Simulation summary

When a tin-site vacancy (V(Sn)) in kesterite Ag₂ZnSnTe₄ (at the allowed chemical potentials that minimize its formation energy) is calculated with r²SCAN+rVV10 with HSE06 band edges (remark: further charges may be stable), the formation energy (EF = Eg/2) is 2.00 eV.

When the (100) surface of GdGaO3 in Pnma (ending in 2 O over Gd, from the bulk band edges) is calculated with r2SCAN, the VBM depth below vacuum is 6.95 eV.

When C₆H₅O₃PSn in Cc, monoclinic is calculated with r²SCAN+rVV10, the monolayer ionization energy is 5.36 eV, the monolayer electron affinity χ is 1.40 eV, the monolayer thickness between outermost atomic centers is 12.56 angstrom, the layer-to-layer distance in the crystal is 11.57 angstrom and the min. interlayer contact length is 2.17 angstrom.

When a complex of tantalum on the hafnium site and tin on the hafnium site (Ta(Hf)–Sn(Hf)) in monoclinic HfO₂ is calculated with PBE0, the Eb (Sn(Hf)⁰ + Ta(Hf)⁺ ⇌ (Sn(Hf)-Ta(Hf))⁺, isolated defects minus complex) is 0.10 eV and the Eb (Sn(Hf)²⁻ + Ta(Hf)⁺ ⇌ (Sn(Hf)-Ta(Hf))⁻, isolated defects minus complex) is 0.60 eV.

We ran r²SCAN with HSE06 band edges on cobalt on the magnesium site (Co(Mg)) in HP-clinoenstatite MgSiO₃ (Wyck. 4e, frac. coords [0, 0.1, 0.25]) and found that its ZPL for capture of a valence-band hole (initial charge state -1) is 5.59 eV, its E_rel (h⁺ capture at q = -1) is 1.03 eV, its mean phonon energy Eph for capture of a hole by the -1 charge state is 86 meV, its S (Huang–Rhys, lower bound) for h⁺ capture at q = -1 is 12.0, its classical barrier ΔEb for non-radiative hole capture in the -1 charge state is 5.02 eV and its emission peak energy for radiative hole capture in charge state -1 is 4.55 eV.

When F on Se's site in Be2SeS in I-42d (in the growth that favours it most) is calculated with r²SCAN with HSE06 band edges, the formation energy in the +1 charge state with the Fermi level at the valence band maximum is -0.11 eV and the formation energy in the -1 charge state with the Fermi level at the valence band maximum is 6.21 eV.

When C and N on each other's sites in Zr4CN3 in Pm-3m (charge: 0) is calculated with r2SCAN, the defect formation energy E_form of a closely spaced antisite pair is -0.03 eV.

We ran r²SCAN with HSE06 band edges on Zr on Lu's site in Lu2Mo3O12 in Pbcn (remark: further charges may be stable) and found that its emission FWHM at room temperature for hole capture in charge state 0 is 0.47 eV.

When the (10-1) surface of SrTaF7 in P21/m (ending in F over 2 F, F, Ta, Sr and 2 F, from the bulk band edges) is calculated with r2SCAN, the VBM depth below vacuum is 9.88 eV.

When Bi1 Br2 Gd1 O2 in P4mm, tetragonal is calculated with r²SCAN+rVV10, the energy of exfoliation is 21.3 meV/Å^2, the energy cost per atom of exfoliating a layer is 54 meV per atom, the ΔV_vac across the monolayer is 0.83 eV and the monolayer thickness between outermost atomic centers is 5.65 angstrom.

We ran r2SCAN on the (100) surface plane of Al1 Co2 Fe1 in P4/mmm, tetragonal (outermost layer a half layer of Co, subsurface FeAl) and found that its E_surf is 2.73 J/m².

When a neutral oxygen-site vacancy (V(O)) in O12 Sc6 Te1 in R3̄, rhombohedral (18f site at (0.03, 0.19, 0.88), O-rich conditions) is calculated with r2SCAN, the E_form is 3.38 eV.

We ran r²SCAN with HSE06 band edges on selenium on the arsenic site (Se(As)) in As4 Mg1 in P4₁2₁2, tetragonal (8b site (0.02, 0.9, 0.13), under growth conditions most favorable to the defect) and found that its formation energy (EF = Eg/2) is 1.37 eV.

We ran r²SCAN with HSE06 band edges on lithium on the strontium site (Li(Sr)) in O4 Sn1 Sr2 in Cmce, orthorhombic (at the allowed chemical potentials that minimize its formation energy) and found that its formation energy (EF = Eg/2) is 1.11 eV.

When a substitutionally disordered alloy of Ga₀.₉₃₃Au₀.₀₆₇Sb in F4̄3m, cubic is calculated with r²SCAN+rVV10 (remark: Its Au was calculated without spin, though such an ion may have a moment. In our three tests the state with spin was the lower, so these values may be a wrong state's), the ΔHf is -0.17 eV atom⁻¹.

When the sulfur self-interstitial (Sᵢ) in In2 S4 Sr1 in Fddd, orthorhombic is calculated with r²SCAN+rVV10 with HSE06 band edges, the ZPL for capture of a valence-band hole (initial charge state -2) is 1.75 eV, the E_rel (h⁺ capture at q = -2) is 0.74 eV, the mean phonon energy Eph for capture of a hole by the -2 charge state is 15 meV, the S (Huang–Rhys, lower bound) for h⁺ capture at q = -2 is 50.9, the classical barrier ΔEb for non-radiative hole capture in the -2 charge state is 0.34 eV and the emission peak energy for radiative hole capture in charge state -2 is 1.01 eV.

We ran r2SCAN on the (101̄1) surface plane of C2 Nb1 Ti1 in R3̄m, rhombohedral (outermost layer Ti, subsurface C) and found that its electron work function is 3.11 eV.

We ran r2SCAN on the (101) surface plane of La1 Ni1 Sb2 in P4/nmm, tetragonal (outermost layer Sb, subsurface NiSb) and found that its E_surf is 0.73 J/m².

When C₈H₈O₄Zn in P1̄, triclinic is calculated with r²SCAN+rVV10, the energy above hull (E_hull) is 151 meV per atom, the crystal binding energy relative to isolated atoms is 4.95 eV atom⁻¹ and the calculated density is 1.98 g cm⁻³.

We ran r²SCAN+rVV10 on P2 Te4 Ti5 in R3̄m, rhombohedral and found that its monolayer thickness between outermost atomic centers is 16.13 angstrom, its layer strain upon isolation from the bulk is -0.2 %, its layer-to-layer distance in the crystal is 19.50 angstrom and its min. interlayer contact length is 4.01 angstrom.

When the (101̄1) surface plane of Ba3 O3 S4 V2 in P6₃, hexagonal (outermost layer BaS, subsurface V, from the bulk band edges) is calculated with r2SCAN, the electron affinity (EA) is 3.29 eV.

When antisite selenium on the aluminum sublattice (Se(Al)) in chalcopyrite AgAlSe₂ is calculated with HSE06, the (0/+) CTL above the VBM is 0.76 eV, the (0/+) CTL below the CBM is 1.54 eV, the (-/0) CTL above the VBM is 1.13 eV, the (-/0) CTL below the CBM is 1.18 eV, the (3-/-) CTL above the VBM is 2.27 eV and the (3-/-) CTL below the CBM is 0.03 eV.

When the (100) surface plane of Mn1 O6 Pt3 in Cmmm, orthorhombic (outermost layer a half layer of O, subsurface a half layer of Pt, a half layer of O and MnPtO₂, from the bulk band edges) is calculated with r2SCAN, the electron affinity (EA) is 5.38 eV.

When Tb on Cu's site in CuSbS3 in R-3 (in the growth that favours it most) is calculated with r²SCAN+rVV10 with HSE06 band edges (remark: further charges may be stable), the formation energy (EF = Eg/2) is 0.60 eV.

When an oxygen-site vacancy (V(O)) in ordered In₀.₂₅Ga₁.₇₅O₃ in P1̄, triclinic (on the 2i (0.06, 0.27, 0.04) site) is calculated with DD-RSH-CAM (remark: further charges may be stable), the (0/2+) CTL above the VBM is 3.78 eV and the (0/2+) CTL below the CBM is 1.64 eV.

We ran r²SCAN+rVV10 on a substitutionally disordered alloy of Mo₀.₇₅Zr₀.₂₅Se₂ in R3m, rhombohedral and found that its avg. NN spacing (Mo–Se) is 2.54 angstrom and its avg. NN spacing (Zr–Se) is 2.66 angstrom.

When a silver-site vacancy (V(Ag)) in Ag1 As1 In2 S2 in I4̄m2, tetragonal (at the allowed chemical potentials that minimize its formation energy) is calculated with r²SCAN+rVV10 with HSE06 band edges, the formation energy in the 0 charge state with the Fermi level at the valence band maximum is 1.31 eV and the formation energy in the -1 charge state with the Fermi level at the valence band maximum is 1.37 eV.

We ran r2SCAN on the (110) surface plane of Al1 B2 Cr2 in Cmmm, orthorhombic (outermost layer Cr, subsurface B) and found that its isotropic part of the surface stress tensor (positive for tension) is 0.9 N/m.

We ran r2SCAN on the (001) surface plane of Au2 Ga2 Sr1 in P4/nmm, tetragonal (outermost layer Ga, subsurface 2 Au) and found that its electron work function is 4.32 eV.

When a complex of an arsenic-site vacancy and tellurium on the arsenic site (V(As)–Te(As)) in zinc-blende GaAs in F4̄3m, cubic is calculated with HSE06 (remark: Te_As–v_As can rearrange into a lower defect; v_As can rearrange into a lower defect), the Eb (EF at the VBM, isolated defects minus complex) is -0.04 eV.

We ran r²SCAN with HSE06 band edges on the arsenic self-interstitial (Asᵢ) in ordered AlSb₀.₁₂₅As₀.₈₇₅ in F4̄3m, cubic and found that its number of unpaired spins in charge state +1 is 0.00, its number of unpaired spins in charge state 0 is 1 and its number of unpaired spins in charge state -1 is 0.00.

When tin on the arsenic site (Sn(As)) in skutterudite IrAs₃ is calculated with r²SCAN with HSE06 band edges, the (-/0) CTL above the VBM is 0.00 eV and the (-/0) CTL below the CBM is 0.75 eV.